Q: What does PET-OMat-S (machine-learned potential) give for YPdSn2 [P4/nmm]?
A: The formation energy from the elements is -0.70 eV/atom.

Q: What does MS-PBEl give for Fe2Co2Al3Si [P4/mmm]?
A: The net spin moment is 0.16 μ_B/atom.

Q: What does HSE06+D3 give for CdSbO2F [P21/m] (-1% axial strain in the [010] direction)?
A: The CBM effective mass is 1.22 mₑ.

Q: What does hybrid DFT (HSE06) give for SrPtAg4 [P-6m2] (remark: doubtful: it includes the strain energy of another functional's geometry)?
A: The formation energy from the elements is -0.28 eV/atom.

Task: estimate the r2SCAN-L result for Ba3SrMg4 [P4/mmm].
Answer: D(E) averaged from about 0.2 eV below to about 0.2 eV above EF 0.897 states/eV per atom

Q: What does r2SCAN+rVV10 give for TiPdAu [I4mm] (remark: doubtful: it includes the strain energy of another functional's geometry)?
A: The formation energy from the elements is -0.64 eV/atom.

Q: What does DFT (r2SCAN) give for Sr2VInAl2S8 [P-42m]?
A: The cell volume per atom is 24.9 A^3/atom.

Q: What does MS2 give for Ta3NbMo2 [I4/mmm]?
A: The D(E) averaged from about 0.4 eV below to about 0.4 eV above EF is 1.010 states/eV per atom.